Simulation summary

Formula  Symmetry  Case  Method  Remark  Result
SrTiSn3  P63/mmc  (11-20) surface, 3.5 Å film  PBEsol  -  surface energy σ 1.15 J/m2
A15 Mo3Si  Pm-3n  Pd substituting for Si, 1 in 8  HSE06  -  near-Fermi-level density of states (DOS, window half-width ≈ 0.4 eV) 0.382 states/eV per atom
Co2 Ir3  R-3m, rhombohedral  -  r²SCAN  -  near-Fermi-level density of states (DOS, window half-width ≈ 0.2 eV) 1.077 states/eV per atom; spin polarization near the Fermi level -27.57 %; maximum site-projected spin moment 1.978 μ_B
B1 Ru2 Si2 Y2  C2/m, monoclinic  Cl substitutional on B, substitution level 1/4  PET-MAD-S 1.6 (machine-learned potential)  -  substitutional energy 0.46 eV
(100)-oriented Ir8 Mo1 surface  I4/mmm, tetragonal  12.2 Å slab  PBEsol  -  near-Fermi-level density of states (DOS, window half-width ≈ 0.2 eV) 1.065 states/eV per atom
La2Pd4Sn3Ge  C222  Zn substituting for Sn (4-fold site), 1 in 9  optB88-vdW  -  near-Fermi-level density of states (DOS, window half-width ≈ 0.4 eV) 0.573 states/eV per atom
MoSi3C4  Cm  (010) surface, 7.7 Å film  MS-PBEl  -  near-Fermi-level density of states (DOS, window half-width ≈ 0.2 eV) 0.301 states/eV per atom
MnGa5  I4/mcm  -  LDA  -  near-Fermi-level density of states (DOS, window half-width ≈ 0.4 eV) 0.650 states/eV per atom; spin polarization near the Fermi level -26.22 %; maximum site-projected spin moment 1.681 μ_B
Cu1 Pt2 Ti1  P4/mmm, tetragonal  -  MACE-MPA-0 (machine-learned potential)  -  cell volume per atom 14.8 Å³/atom
(001)-oriented Fe1 Nb8 surface  Fmmm, orthorhombic  6.8 Å slab  HSEsol  -  calculated electronic band gap 0.00 eV
GeSi4C5  C2  neutral Li interstitial, 40-atom cell  r²SCAN  -  greatest distance moved by any host atom 0.198 Å
Nb2 Ti1  I4/mmm, tetragonal  -  PBEsol  -  near-Fermi-level density of states (DOS, window half-width ≈ 0.4 eV) 1.559 states/eV per atom
Al2 Ga1 Ni1 Rh2 Ti3  Amm2, orthorhombic  -  HSE06  -  near-Fermi-level density of states (DOS, window half-width ≈ 0.4 eV) 0.213 states/eV per atom
Ge5 N8 Zr1  I-4, tetragonal  -  PET-MAD-S 1.6 (machine-learned potential)  doubtful: the cell and its end members may not have kept one structure  excess enthalpy over a mechanical mixture of I-43d Zr3N4 and I-43d Ge3N4 91.13 meV atom⁻¹
Cr2Ga2Se5S  Cm  -  rev-vdW-DF2  -  directionally averaged hole effective mass (harmonic mean) 0.555 m_0; maximum site-projected spin moment 2.919 μ_B; excess enthalpy over a mechanical mixture of Cmc21 CrGaSe3 and Cmc21 CrGaS3 5.086 meV atom⁻¹
hexagonal Ni3Sn  -  Ga substitutional on Sn, substitution level 1/6  HSE06  doubtful: it includes the strain energy of another functional's geometry  substitutional energy -0.21 eV
orthorhombic copper germanate  Pmma, orthorhombic  Se substitutional on Ge, dopant: Se, 12.5%  Hartree-Fock  not the ground state  M_tot per cell 8 μ_B; maximum site-projected spin moment 0.935 μ_B
Ga3 N2 P1  R3, rhombohedral  neutral N vacancy (site 2 of 2), relative to the pure elements, supercell of 24 atoms  MACE-MPA-0 (machine-learned potential)  -  defect formation energy 1.38 eV
rhombohedral Ba2BiTaO6  -  Re substitutional on Ta, substitution level 1/4  r²SCAN  doubtful  maximum site-projected spin moment 1.107 μ_B
(010)-oriented Ba2 Co1 N2 surface  C2/m, monoclinic  11.2 Å slab  r²SCAN  doubtful: the cells may be in different spin or electronic states, so their differences needn't come from the stated change  near-Fermi-level density of states (DOS, window half-width ≈ 0.2 eV) 0.375 states/eV per atom; spin polarization near the Fermi level -40.16 %; maximum site-projected spin moment 1.118 μ_B
(010)-oriented C2 Ni1 Pu1 surface  Amm2, orthorhombic  6.8 Å slab  HSE06  -  work function φ 3.90 eV
(101)-oriented Al5 Cu2 surface  I4/mmm, tetragonal  8.3 Å slab  PBEsol  -  surface energy σ 1.30 J/m2
Ni1 Pd1  -  (11-20)-cut slab, thickness ≈ 8 Å, Pt substituted for the outermost Pd  r²SCAN  -  work function φ 4.92 eV
Au1 O8 Rb1 S2  P-1, triclinic  neutral Cu at an interstitial site, 36 atoms per supercell  r2SCAN50  -  calculated occupied-unoccupied gap 5.213 eV; M_tot per cell 1 μ_B; maximum site-projected spin moment 0.862 μ_B